According to HSE, an O atom (bonded to 2 Hf at 2.00 to 2.01 Å and 1 La at 2.32 Å; 4.9 Å from the defect's centre; 2.3 Å into the amorphous HfO2 from the SiO2/HfO2 interface nearest the channel's upper face) at an O vacancy with added H (charge +1; at the SiO2/HfO2 interface nearest the channel's upper face) in a stack of La-incorporated HfO2/SiO2 on Si(001) (remark: one small model of the interface; includes a wider rearrangement of the stack; atoms move off their sites) has a ground-state intrinsic atomic orbital (IAO) charge on the oxygen atom of -0.70 e. At the HSE level, an O atom (bonded to 1 Ga at 1.83 Å, 1 Al at 1.84 Å and 1 Cu at 1.91 Å; bonded to the added Cu; 0.7 Å into the amorphous InGaZnO4 from the interface) at Cu on Ga's site with added H (charge 0; spin moment 1 μB; 1.5 Å into the amorphous InGaZnO4 from the interface) in a stack of bilayer of a-Al2O3 on top of a-InGaZnO4 (remark: one small model of the interface; includes a wider rearrangement of the stack) shows a ground-state intrinsic atomic orbital (IAO) charge on the oxygen atom of -0.94 e.